DFT results

Within DFT (LDA), the (10-10) surface of hexagonal Zr3Pt2PdZn3 in #189 (18.6 Å thick film) (remark: doubtful: it includes the strain energy of another functional's geometry) is found to have a surface energy σ of 2.49 J m-2.
The (110) surface of tetragonal VFeGa in #107 (6.0 Å thick film) was studied in MACE-MPA-0 (machine-learned potential), where its surface energy σ equals 1.81 J m-2.
Within HISS, the (101) surface of scheelite lutetium orthovanadate (13.5 Å thick film) (remark: doubtful: it includes the strain energy of another functional's geometry) is found to have a surface energy σ of 1.04 J m-2.
Within PET-MAD-S 1.6 (machine-learned potential), the (001) surface of orthorhombic Sr2Pd in #62 (4.8 Å thick film) is found to have a surface energy σ of 0.30 J m-2.
Within DFT-PBEsol, the (100) surface of SrZn2Ge2 in P4/nmm (4.3 Å film) is found to have a surface energy σ of 0.86 J m-2.
Within r2SCAN+rVV10, the (10-11) surface of trigonal RaAs2O6 in #162 (13.9 Å thick film) (remark: doubtful: the cell isn't fully relaxed) is found to have a surface energy σ of 0.67 J m-2.
Within DFT-PBEsol, the (10-11) surface of Ir4Rh in R-3m (7.0 Å film) is found to have a surface energy σ of 3.22 J m-2.
The (100) surface of orthorhombic Ni2AgSn in #40 (6.6 Å thick film) was studied in PET-MAD-S 1.6 (machine-learned potential), where its surface energy σ equals 1.05 J m-2.
The (110) surface of B1 indium arsenide (4.0 Å thick film) was studied in DFT-HSE06 (remark: doubtful: it includes the strain energy of another functional's geometry), where its surface energy σ equals 0.40 J m-2. Experiment gives InAs (F-43m) a surface energy of 0.43 J/m² (single crystal, (110) face, indentation).
The (11-20) surface of hexagonal La2AuZnSi2 in #187 (4.3 Å thick film) was studied in DFT-HSE06 (remark: doubtful: it includes the strain energy of another functional's geometry), where its surface energy σ equals 1.22 J m-2.
Within DFT-PBEsol, the (100) surface of tetragonal Cs2MgI4 in #139 (8.7 Å thick film) is found to have a surface energy σ of 0.14 J m-2.
The (010) surface of orthorhombic KH2N in #18 (10.5 Å thick film) was studied in PBEsol+D3(BJ) (remark: doubtful: it includes the strain energy of another functional's geometry), where its surface energy σ equals 0.29 J m-2.